Computed values

| formula | system | functional | remark | thermodynamic charge transition level ε(+1/0) referenced to the In0.5Ga0.5As valence band maximum [eV] |
|---|---|---|---|---|
| an As dangling bond (backed by one As, one Ga and one In) near the interface of Al2O3 on As-terminated In0.5Ga0.5As(001) | 1.3 Å into the In0.5Ga0.5As from interface 2, the lower As-terminated (001) face of In0.5Ga0.5As against Al2O3 | HISS | one site in one model; a metastable level in HSE06; the defect moves or rebonds away from this site; the same calculation in HSE06 failed its lab check on Si and SiC | 0.05 |